Simulation summary

Crystal & Case & Functional & Remark & Reaction enthalpy at 298 K [eV] \\
\hline
the reaction Ru(C2H5)Cp(CO)2(g) + 6 H2(g) + NH3(g) → Ru(s) + HCN(g) + 2 CO(g) + 6 CH4(g) & - & ωB97M-V with measured sublimation enthalpies & this method missed its lab check & -3.43 \\
reaction 1/2 [RhCl(PF3)2]2(g) + 1/4 Si2H6(g) → Rh(s) + 2 PF3(g) + 1/2 SiCl2(g) + 3/4 H2(g) & - & ωB97M(2) with measured sublimation enthalpies & the same calculation in ωB97M-V missed its lab check & 1.01 \\
reaction MoH2(EtCp)2(g) + 7 N2H4(g) → Mo(s) + 14 HCN(g) + 17 H2(g) & - & ωB97M-V with measured sublimation enthalpies & this method missed its lab check & 12.34 \\
reaction Ir(CH2CHCH2)3(g) → Ir(s) + 3 CH2CCH2(g) + 3/2 H2(g) & - & ωB97M(2) with measured sublimation enthalpies & the same calculation in ωB97M-V missed its lab check & 4.23 \\
the reaction Rh(CH2CHCH2)3(g) + Al(CH3)3(g) + 7/3 H2(g) → RhAl(s) + 29/9 CH3CHCH2(g) + 7/3 CH4(g) & - & CCSD(T) with measured sublimation enthalpies and rev-vdW-DF2's formation energy of the solid & - & -5.28 \\
reaction 3 Ir(Me-amd)(CO)2(g) + 10 SiH2I2(g) → Ir3Si5(s) + 5 SiI4(g) + 3 CH3CHNCH3(g) + 3 CH2NH(g) + 6 CO(g) + 17/2 H2(g) & Me-amd: N,N'-dimethylacetamidinate & CCSD(T) with measured sublimation enthalpies and rev-vdW-DF2's formation energy of the solid & - & -0.92 \\
the reaction PtF6(g) + 5/2 SiH4(g) → PtSi(s) + 3/2 SiF4(g) + 5 H2(g) & - & ωB97M(2) with measured sublimation enthalpies and rev-vdW-DF2's formation energy of the solid & the same calculation in ωB97M-V missed its lab check & -20.26 \\
overall reaction MoO2Cl2 (g) + 5SiH4 (g) → MoSi2 (s) + SiCl2 (g) + 2SiO (g) + 10H2 (g) & - & CCSD(T) with measured sublimation enthalpies and rev-vdW-DF2's formation energy of the solid & - & -0.20 \\
reaction Ni(CH2CHCH2)Cp(g) + 2 SiH4(g) → NiSi2(s) + 8/5 CpH(g) + 21/5 H2(g) & - & CCSD(T) with measured sublimation enthalpies and rev-vdW-DF2's formation energy of the solid & - & -1.46 \\
reaction 1/2 [RuF5]2(g) + 9/2 SiH3Cl(g) → RuSi(s) + 5/4 SiF4(g) + 9/4 SiCl2(g) + 27/4 H2(g) & - & ωB97M(2) with measured sublimation enthalpies and rev-vdW-DF2's formation energy of the solid & the same calculation in ωB97M-V missed its lab check & -9.28 \\
reaction TiCpCl3(g) + 4 Al(CH3)3(g) → Al3Ti(s) + AlCl3(g) + 17/5 CpH(g) + 103/10 H2(g) & - & ωB97M(2) with measured sublimation enthalpies and rev-vdW-DF2's formation energy of the solid & the same calculation in ωB97M-V missed its lab check & 6.10 \\